[harmonic transition-state theory on r2SCAN+rVV10//rev-vdW-DF2] bond scission of adsorbed CoF₂ that gives CoF* and F* on cobalt (0001) (remark: the same calculation in rev-vdW-DF2 missed its lab check on barriers): log10(kf/s⁻¹) at 200 °C = 11.2, log10(kf/s⁻¹) at 300 °C = 11.6, log10(kf/s⁻¹) at 400 °C = 11.9, log10(k_rev/s⁻¹) at 300 °C, per site at unit coverages = 8.7
[DD-PBE0 on HSE06 geometries] β-silicon nitride (space group P6₃/m, no. 176), V_Si, charge 0, spin 1, about Cs symmetry, nucleus: N with 3 Si at 1.77 Å, 3.14 Å from the atom with the most spin: ¹⁴N isotropic hyperfine coupling constant = 1.52 MHz, dipolar hyperfine coupling T of ¹⁴N (A∥ = A_iso + 2T) = 0.88 MHz, ¹⁴N quadrupole coupling constant e²qQ/h = -2.54 MHz, N↑ − N↓ in the atom's Voronoi cell = 0.032 electrons
[spin-polarized r2SCAN+rVV10 on geometries relaxed without spin] shorted metal-ferroelectric-metal structure of Pca2_1 ZrO₂(001) with N-terminated VN(111) as top and bottom electrodes, 8 cation planes thick, rock-salt VN strained to fit the film, abrupt single-domain model, polarization counted from cubic fluorite (remark: the same calculation in r2SCAN+rVV10 missed its lab check; the electrode is strained by up to 5.0%; an electrode reconstructed; includes any change in the interface's bonding): ΔφBn on switching P from pointing toward the electrode to pointing away from it = -0.51 eV
[detailed balance with unit sticking on rev-vdW-DF2] RuOF₂(ads) on Ru(0001) (remark: this method missed its lab check on binding energies; some starts fell apart, so it may be short-lived): desorption rate constant at 200 °C, log10(k/s⁻¹) = -26.4, desorption rate constant at 300 °C, log10(k/s⁻¹) = -18.7, desorption rate constant at 400 °C, log10(k/s⁻¹) = -13.4
[HSE06-D3(BJ)//r2SCAN+rVV10] H-passivated GaN(0001), reaction GaCH3(g) + H* → GaH(CH3)* (insertion in a surface bond) at a surface Ga atom, H on three top atoms in four, 1.05 nm² cell (remark: not checked against measurements): ΔE‡ (from the adsorbed state) = 1.55 eV, energy of the transition state above the separated reactants = -0.96 eV
[RPBE//rev-vdW-DF2] dissociation of adsorbed SiClI into adsorbed SiCl and I on the Ni/Si-terminated NiSi(111) surface (remark: not checked against measurements; the surface itself rearranges; a bond is so stretched that an adsorbate may be little more than its pieces): surface reaction energy ΔE, each adsorbate in its own cell = -0.90 eV
[LAK on r2SCAN geometries] amorphous In-Ga-Zn-O (In:Ga:Zn = 2:1:1), O atom (neighbours Zn at 1.86 Å (which has 3 O), In at 2.21 Å (6 O), In at 2.22 Å (5 O), In at 2.29 Å (5 O); 2.74 Å from the defect) at an O vacancy (charge +1; the missing O was bonded to 3 In and 1 Zn; nearest metals In at 2.0 Å, Zn at 2.1 Å, In at 2.3 Å, In at 2.3 Å and In at 3.7 Å) (remark: a learned potential made the glass; it may ionize in a larger cell; this form is never the stable one in HSE06): s-orbital spin population in the atom's PAW sphere = 0.008 electrons, p-orbital spin population in the atom's PAW sphere = 0.051 electrons
[HISS] a Si vacancy with added 2 H near the interface of SiO2 on Si(001) (model 3), 3.4 Å into the Si from interface 1 (remark: one site in one model; a nearby site is lower; a lower state of another sort isn't counted; includes a wider rearrangement of the stack; not checked against measurements): binding energy of 2 H relative to free atoms (positive = bound), in charge state 0 before and after = 6.08 eV, binding energy (positive if bound) relative to 2 free H atoms (Fermi level at the VBM of Si) = 6.34 eV, binding energy (positive if bound) relative to 2 free H atoms (Fermi level at mid-gap of Si) = 6.08 eV
[DFT-r2SCAN] bixbyite In2O3 (space group Ia-3), C on O's site next to C on O's site, charge +2 (remark: such values missed their lab check): ΔEB(O 1s) relative to the perfect crystal (initial state, mean of 2 atoms 2.9 Å from the defect centre) = 0.58 eV, ΔEB(O 1s) relative to the perfect crystal (initial state, mean of 2 atoms 3.2 Å from the defect centre) = 0.82 eV, ΔEB(O 1s) w.r.t. perfect bulk (initial-state approx., 1 atom, 3.4 Å from defect center) = 0.73 eV, ΔEB(O 1s) relative to the perfect crystal (initial state, mean of 2 atoms 3.6 Å from the defect centre) = 1.14 eV, ΔEB(O 1s) relative to the perfect crystal (initial state, mean of 2 atoms 3.9 Å from the defect centre) = 0.99 eV
[r2SCAN+rVV10] α-cristobalite SiO2(101) with 4.9 F per nm², etch step (*O)2SiF2 + FNO(g) → (*O)SiF3 + *ONO (FNO breaking the Si-O back bond; once the site has reacted with 1 HF), 1.63 nm² cell: highest occupied level of the slab relative to the vacuum level before reaction = -9.26 eV, E_LUMO − E_vac of the slab before reaction = -2.27 eV, outward dipole moment of the cell with the products adsorbed, relative to the unreacted surface = 0.19 e Å
[DFT (LDA)] vacancy-compensated Cd-doped Pca2₁ Hf₀.₅Zr₀.₅O₂, Cd on 6.25% of cation sites and vacancies on 3.12% of O sites, stress-free, one quasi-random Hf15Zr15Cd2O62 cell, lowest unconstrained path found for polarization reversal in 32 formula units (remark: not checked against measurements): polarization switching barrier = 30.1 meV per formula unit
[r2SCAN+rVV10] a single Mo adatom on bare RuO2(110), unreacted with the surface (remark: this method missed its lab check; rests on an intact structure that is metastable against reacting with the surface; the slab's magnetism may be an artefact): energy gain on adsorption of an isolated atom, E(slab) + E(free atom) − E(adatom/slab) = 4.29 eV
[r2SCAN+rVV10] a shorted capacitor of polar (Pca21) Hf0.5Zr0.5O2 (001) between Cu(001) electrodes, 8 cation planes thick, ordered alloy, fcc Cu strained to fit the film, abrupt single-domain model, polarization counted from cubic fluorite, at the interface that the polarization points toward (remark: not checked against measurements): area-normalised count of contacts from film hafnium to electrode copper = 15.1 per nm², minimum distance between Hf in the film and Cu in the electrode = 2.88 angstrom, average Hf(film)–Cu(electrode) contact distance = 3.03 angstrom
[DFT-HSE06] 1T-hafnium disulfide (space group P3̄m1, no. 164), Cl_S: Cl–Hf nearest-neighbour bond length for charge 0 = 2.68 angstrom, displacement of Cl from the lattice site in charge state 0 = 0.01 angstrom
[rev-vdW-DF2//r2SCAN+rVV10] HfF4(100), reaction Hf* + 4 F* + 2 CO(g) → Hf vacancy + HfF4(CO)2(g) at a top Hf atom (originally bonded to 6 F), 1.52 nm² cell (remark: not checked against measurements): overall reaction energy per removed atom = 2.19 eV
[r2SCAN+rVV10] clean Pd(110) surface after uptake of 4.7 Cl atoms/nm², 0.86 nm² cell (remark: its electronic state is in doubt; r2SCAN+rVV10's magnetism here may be an artefact): initial mean Bader charge of surface Pd later bonded to 1 added Cl = -0.02 e, Q_Bader (mean, after modification) of surface Pd bonded to 1 added Cl = 0.17 e, pre-modification average Pd–Pd back-bond distance (bonds that remain unbroken) at surface Pd sites that bind 1 added Cl = 2.707 angstrom, mean bond distance from surface Pd carrying 1 added Cl to its back-bonded Pd neighbours, intact bonds, after modification = 2.748 angstrom
[HSE06 on r2SCAN geometries] a-Ga-Zn-O (cation ratio Ga:Zn = 5:1), O atom (bonded to 3 Ga; 2.51 Å from the defect) at an O vacancy (charge 0; the missing O was bonded to 2 Ga and 1 Zn; nearest metals Ga at 1.6 Å, Ga at 1.8 Å, Zn at 2.5 Å, Ga at 3.0 Å and Ga at 3.3 Å) (remark: such values missed their lab check; a learned potential made the glass): ¹⁷O quadrupole coupling constant (C_Q) = 4.39 MHz
[HSE06//r2SCAN+rVV10] initially clean m-HfO₂(001) with 8.5 HBr/nm² adsorbed (rearranged structure), 1.05 nm² cell (remark: a rebuilt layer, which a real surface needn't reach): vacuum-referenced VBM of the slab's upper half = -8.05 eV, E_CBM − E_vac for the slab's top half = -3.56 eV
[PBEsol ΔSCF on r2SCAN+rVV10 geometries] Mo(110)-(2×1) with 0.5 ML of O in threefold hollow sites, N atom (bonded to N, and to 2 Mo of the surface) of intact adsorbed N2O, coverage 0.89 per nm² (remark: not checked against measurements; at best metastable, as a reacted form is lower): N 1s BE shift vs. N bound to N in N₂O(g), with the adsorbate-free surface's work function added = -5.83 eV
[r2SCAN-D4//ωB97X-D3(BJ)] the gas-phase dissociative electron attachment e⁻ + RhCp(C2H4)(CO) → Rh(C2H4)(CO) + Cp⁻ (remark: not checked against measurements): thermodynamic threshold (T = 0 K) = 1.90 eV
[optB88-vdW//rev-vdW-DF2] dissociation of adsorbed AlHCl₂ into adsorbed AlHCl and Cl on the Al/Ir-terminated IrAl(110) surface (remark: this method puts whole depositions too far uphill; a bond is so stretched that an adsorbate may be little more than its pieces): surface reaction energy ΔE, each adsorbate in its own cell = 0.35 eV
[ωB97X-D3(BJ)] Ni(CH₂CHCH₂)₂ + HCOOH → Ni(CH₂CHCH₂)(HCOO) + CH₃CHCH₂ TS (protolysis, gas phase), singlet path: breaking Ni–C bond length = 1.95 angstrom, Ni–C Mayer BO (bond being broken) = 1.58, breaking H–O bond length = 1.34 angstrom, H–O Mayer BO (bond being broken) = 0.36, interatomic distance R(Ni-O) of the incipient bond = 2.11 angstrom, MBO(Ni···O) for the bond being formed = 0.36
[PBE0-D3(BJ)] gas-phase reaction BiMe2(NiPr2) → BiMe2 + NiPr2 (remark: not checked against measurements): ΔH_diss(298 K) of the bond = 164.4 kJ mol⁻¹, entropy of reaction at 298 K and 1 bar = 193 J/(mol K)
[DFT-r2SCAN] amorphous In-Ga-Zn oxide (In:Ga:Zn = 4:2:3), In atom (bonded to 4 O; to 5 O without the defect; 2.57 Å from the defect) at an O vacancy (charge +2; the missing O was bonded to 4 In; nearest metals In at 2.3 Å, In at 2.3 Å, In at 2.6 Å, In at 2.6 Å and In at 3.3 Å) (remark: not checked against measurements; a learned potential made the glass; without the cell's charged background, about 0.2 eV higher per unit of positive charge; with the core hole its sign may differ): initial-state contribution to the In 1s binding energy shift from the average over In atoms in the defect-free film = 0.18 eV, In 1s binding energy shift in the initial-state approximation, relative to the same atom without the defect = 0.42 eV